[DFT-r2SCAN] InCrS2 (indium chromium sulfide) [No. 8]: 5s-projected electron count per In site in the occupied bands = 1.6, centre of gravity of the occupied In 5s states with respect to the top of the valence band = -3.38 eV, 5p-projected electron count per In site in the occupied bands = 1.2, 3d-projected electron count per Cr site in the occupied bands = 4.7, centre of gravity of the occupied Cr 3d states with respect to the top of the valence band = -2.14 eV, 3p-projected electron count per S site in the occupied bands = 4.7
[r2SCAN+rVV10] C13H9BrF5N [Pc]: 2p-projected electron count per C site in the occupied bands = 2.6, centre of gravity of the occupied C 2p states with respect to the top of the valence band = -5.06 eV, 1s-projected electron count per H site in the occupied bands = 0.6, centre of gravity of the occupied H 1s states with respect to the top of the valence band = -5.62 eV, 2p-projected electron count per N site in the occupied bands = 3.5, centre of gravity of the occupied N 2p states with respect to the top of the valence band = -7.55 eV
[DFT-r2SCAN] Rb2KCuO2 (rubidium potassium copper oxide) [No. 58]: 2p-projected electron count per O site in the occupied bands = 5.3, centre of gravity of the occupied O 2p states with respect to the top of the valence band = -2.16 eV
[r2SCAN+rVV10] Ga2PaBr6 [R-3]: 4p-projected electron count per Br site in the occupied bands = 5.2, centre of gravity of the occupied Br 4p states with respect to the top of the valence band = -3.52 eV
[DFT-r2SCAN] intermetallic La2PdZn5 [No. 63]: 3d-projected electron count per Zn site in the occupied bands = 10, occupied Zn 3d band center relative to the Fermi level = -7.35 eV
[r2SCAN+U] AgMn3(BO3)4 [No. 155]: 4d-projected electron count per Ag site in the occupied bands = 9.8, occupied Ag 4d band center relative to the Fermi level = -1.54 eV, 3d-projected electron count per Mn site in the occupied bands = 4.8, occupied Mn 3d band center relative to the Fermi level = -4.86 eV, 2p-projected electron count per B site in the occupied bands = 1.0, occupied B 2p band center relative to the Fermi level = -6.09 eV
[r2SCAN+rVV10] Cs2TiTeSe2 [No. 63]: 5p-projected electron count per Cs site in the occupied bands = 6.0, centre of gravity of the occupied Cs 5p states with respect to the top of the valence band = -8.29 eV, 3d-projected electron count per Ti site in the occupied bands = 2.7, centre of gravity of the occupied Ti 3d states with respect to the top of the valence band = -1.95 eV, 5s-projected electron count per Te site in the occupied bands = 1.8, centre of gravity of the occupied Te 5s states with respect to the top of the valence band = -9.81 eV
[r2SCAN+rVV10] intermetallic Ba3PtBi3 [No. 12]: 5p-projected electron count per Ba site in the occupied bands = 6.0, occupied Ba 5p band center relative to the Fermi level = -13.80 eV, 5d-projected electron count per Pt site in the occupied bands = 9.2, occupied Pt 5d band center relative to the Fermi level = -2.82 eV, 6s-projected electron count per Bi site in the occupied bands = 1.8, occupied Bi 6s band center relative to the Fermi level = -10.46 eV